Simulation summary

With SevenNet-0 (machine-learned potential), we obtain for Y2La2N3F3 in Pm (+1.6% axial strain along [001] at fixed cross-section) an E_strained − E_unstrained of 1.543 meV per atom and a uniaxial stress σ (positive in tension) of 1.747 GPa. Calculations on InSc2N3 in I4/mmm (-2.25% axial strain along [001] at fixed cross-section) with PBE yield an E_strained − E_unstrained of 6.560 meV per atom and a uniaxial stress σ (positive in tension) of -7.804 GPa. With r2SCAN+D3(BJ), we obtain for BiSb3SeTe5 in Cm ((001) plane strained biaxially by -1%) an E_strained − E_unstrained of 1.629 meV per atom and a mean in-plane normal stress in the tension-positive convention of -0.804 GPa. Calculations on FeLiS2 in P-3m1 ([0001]–[1-100] shear strain: +5.4%) with MACE-MPA-0 (machine-learned potential) yield an E_strained − E_unstrained of 4.068 meV per atom and a shear stress of 1.610 GPa. Calculations on a sheet of Cd2PCl (+2.4% uniaxial strain in its plane, at right angles to a shortest lattice vector) with PET-MAD-S 1.6+D3(BJ) (machine-learned potential) yield an E_strained − E_unstrained of 2.077 meV per atom and a uniaxial stress (tension positive) of 0.746 N/m. With GFN1-xTB (tight binding), we obtain for Pb5STe4 in I4/mmm (+3% strain applied along the [100] axis) an E_strained − E_unstrained of 2.601 meV per atom and a uniaxial stress σ (positive in tension) of 1.198 GPa. Calculations on kesterite-type SnZnCu2S4 ((001) plane strained biaxially by +1.6%) with MACE-MPA-0 (machine-learned potential) yield an E_strained − E_unstrained of 1.986 meV per atom and a mean in-plane normal stress in the tension-positive convention of 0.969 GPa. Calculations on Pt in Fm-3m (+2.4% biaxial strain in the (111) plane) with MEAM (force field) yield an E_strained − E_unstrained of 16.47 meV per atom and a mean in-plane normal stress in the tension-positive convention of 6.931 GPa. Calculations on Nb2O5 in Cmmm (+1.6% uniaxial strain along [100], other dimensions held) with PBEsol yield an E_strained − E_unstrained of 3.570 meV per atom and a uniaxial stress σ (positive in tension) of 5.376 GPa. With PET-MAD-S 1.6 (machine-learned potential), we obtain for Ti4CN3 in Pmmm ((010) plane strained biaxially by -1%) an E_strained − E_unstrained of 3.736 meV per atom and a mean in-plane normal stress in the tension-positive convention of -6.351 GPa. With rigid-ion Morse (force field), we obtain for SnSi2O6 in C2 (+3% uniaxial strain along [100]) an E_strained − E_unstrained of 2.098 meV per atom and a uniaxial stress σ (positive in tension) of 1.702 GPa. Calculations on tetragonal MoO2 (-2% strain applied along the [110] axis) with MACE-MPA-0 (machine-learned potential) yield an E_strained − E_unstrained of 4.660 meV per atom and a uniaxial stress σ (positive in tension) of -6.241 GPa. Calculations on Co4ScSi in P-6m2 ((0001) plane strained biaxially by -2.4%) with PET-OMat-S (machine-learned potential) yield an E_strained − E_unstrained of 12.29 meV per atom and a mean in-plane normal stress in the tension-positive convention of -6.597 GPa. Calculations on cubic perovskite AlLaO3 (-3% strain applied along the [111] axis) with PBE yield an E_strained − E_unstrained of 11.94 meV per atom and a uniaxial stress σ (positive in tension) of -11.79 GPa. With optB86b-vdW, we obtain for a sheet of GeSe (+4.8% uniaxial strain along a shortest lattice vector) an E_strained − E_unstrained of 10.38 meV per atom and a uniaxial stress (tension positive) of 1.703 N/m. Calculations on GeHf3O8 in C2 ([001]–[010] shear strain: +1.12%) with HSE06 (remark: doubtful: it includes the strain energy of another functional's geometry) yield an E_strained − E_unstrained of 0.263 meV per atom.